HSE06 ΔSCF on r2SCAN geometries gives a Ga atom (with a share of the trapped electrons; neighbours O at 1.87, 1.88 and 1.91 Å; nearest metal Ga at 2.50 Å; 1.5 Å from the defect) at an O vacancy (charge 0; the missing O was bonded to 3 Ga; nearest metals Ga at 1.5 Å, Ga at 1.6 Å, Ga at 2.1 Å, Ga at 3.2 Å and Ga at 3.4 Å) in glassy Ga2O3 (remark: not checked against measurements; a learned potential made the glass) a core-level Ga 2p binding-energy shift (relative to its element's mean in the defect-free film) of -0.59 eV.
PBEsol ΔSCF on HSE06 geometries predicts that a Ga atom (bonded to 1 O at 1.84 Å, 2 N at 2.00 to 2.03 Å and 1 Ga at 2.61 Å; 1.8 Å from the defect's centre; 0.8 Å into the GaN from the interface) at an N vacancy (charge -1; 0.6 Å into the GaN from the interface) in a stack of SiO2 on GaN(1-100) (remark: atoms' shifts narrowly missed their lab check; one small model of the interface) has a core-level Ga 2p binding-energy shift (relative to the mean line inside the GaN without the defect) of -0.89 eV, an initial-state part of the Ga 2p shift (relative to the mean line inside the GaN without the defect) of -0.75 eV and a final-state (screening) part of the Ga 2p shift (relative to the mean line inside the GaN without the defect) of -0.14 eV.
HSE06 ΔSCF on r2SCAN geometries gives a Ga atom (neighbours O at 1.87, 1.90, 1.92, 1.95 and 2.09 Å; nearest metal Ga at 2.94 Å; 2.3 Å from the defect) at interstitial H (charge +1; as a hydroxyl; nearest metals Ga at 2.3 Å, Zn at 2.5 Å, Zn at 2.5 Å, Ga at 2.9 Å and Ga at 3.1 Å) in amorphous oxide of Ga and Zn in the atomic ratio 2:1 (remark: not checked against measurements; a learned potential made the glass; without the cell's charged background, about 0.2 eV higher per unit of positive charge) a core-level Ga 2p binding-energy shift (relative to its element's mean in the defect-free film) of 0.19 eV.
LAK ΔSCF on r2SCAN geometries gives a Ga atom (neighbours O at 1.79, 1.85, 1.86 and 1.94 Å; nearest metal Zn at 3.01 Å) in amorphous oxide of Ga and Zn in the atomic ratio 1:1 (defect-free, quenched sample 6) (remark: not checked against measurements; a learned potential made the glass) a core-level Ga 2p binding-energy shift (relative to its element's mean in the defect-free film) of -0.05 eV.
LAK ΔSCF on r2SCAN geometries predicts that a Ga atom (with a share of the trapped electrons; neighbours O at 1.92, 1.93 and 1.96 Å; nearest metal Ga at 2.39 Å; 3.39 Å from the defect) at interstitial H (charge -1; as a hydroxyl; nearest metals Ga at 2.5 Å, Ga at 2.5 Å, Ga at 2.5 Å, Zn at 2.6 Å and Ga at 3.2 Å) in amorphous Ga-Zn oxide (Ga:Zn = 5:1) (remark: not checked against measurements; a learned potential made the glass; metals trap two of the electrons; without the cell's charged background, about 0.2 eV higher per unit of positive charge) has a core-level Ga 2p binding-energy shift (relative to its element's mean in the defect-free film) of -0.16 eV.
LAK ΔSCF on r2SCAN geometries predicts that a Ga atom (neighbours O at 1.94, 1.94, 1.97, 2.00 and 2.26 Å; H at 1.65 Å; nearest metal Ga at 2.89 Å; 1.65 Å from the defect) at interstitial H (charge -1; as H on metal; nearest metals Ga at 1.6 Å, Ga at 1.7 Å, Ga at 2.7 Å, Ga at 3.1 Å and Ga at 3.1 Å) in amorphous oxide of In and Ga in the atomic ratio 1:5 (remark: not checked against measurements; a learned potential made the glass; usually not the lowest form at this charge; without the cell's charged background, about 0.2 eV higher per unit of positive charge) has a core-level Ga 2p binding-energy shift (relative to its element's mean in the defect-free film) of -0.38 eV.
r2SCAN ΔSCF gives a Ga atom (neighbours O at 1.89, 1.94, 2.04 and 2.06 Å; H at 1.59 Å; nearest metal Ga at 3.06 Å; 1.59 Å from the defect) at an O vacancy holding one H (charge +1; as H on metal; the missing O was bonded to 1 In and 2 Ga; nearest metals Ga at 2.0 Å, In at 2.1 Å, Ga at 2.2 Å, Ga at 3.1 Å and In at 3.6 Å) in amorphous 1:4:1 indium-gallium-zinc oxide (remark: not checked against measurements; a learned potential made the glass; without the cell's charged background, about 0.2 eV higher per unit of positive charge) a core-level Ga 2p binding-energy shift (relative to its element's mean in the defect-free film) of -0.48 eV.
HSE06 ΔSCF on r2SCAN geometries predicts that a Ga atom (neighbours O at 1.86, 1.90, 1.93, 2.00 and 2.05 Å; nearest metal In at 3.10 Å) in amorphous 3:1:1 indium-gallium-zinc oxide (defect-free, quenched sample 5) (remark: not checked against measurements; a learned potential made the glass) has a core-level Ga 2p binding-energy shift (relative to its element's mean in the defect-free film) of 0.05 eV.
HSE06 ΔSCF on r2SCAN geometries predicts that a Ga atom (neighbours O at 1.83, 1.85, 1.89 and 1.91 Å; nearest metal Ga at 3.04 Å; 3.76 Å from the defect) at an O vacancy (charge +2; the missing O was bonded to 1 In and 2 Ga; nearest metals In at 2.1 Å, Ga at 2.2 Å, Ga at 2.4 Å, Ga at 3.0 Å and Ga at 3.7 Å) in amorphous In-Ga oxide (In:Ga = 1:2) (remark: not checked against measurements; a learned potential made the glass; includes a lasting rearrangement of the glass; without the cell's charged background, about 0.2 eV higher per unit of positive charge) has a core-level Ga 2p binding-energy shift (relative to its element's mean in the defect-free film) of 0.52 eV.
HSE06 ΔSCF on r2SCAN geometries gives a Ga atom (neighbours O at 1.88, 1.90 and 1.90 Å; H at 1.53 Å; nearest metal Ga at 3.06 Å; 1.53 Å from the defect) at interstitial H (charge -1; as H on metal; nearest metals Ga at 1.5 Å, Ga at 2.4 Å, Ga at 2.8 Å, Ga at 3.1 Å and Ga at 3.3 Å) in amorphous 2:3:1 indium-gallium-zinc oxide (remark: not checked against measurements; a learned potential made the glass; usually not the lowest form at this charge; includes a lasting rearrangement of the glass; without the cell's charged background, about 0.2 eV higher per unit of positive charge) a core-level Ga 2p binding-energy shift (relative to its element's mean in the defect-free film) of -0.09 eV.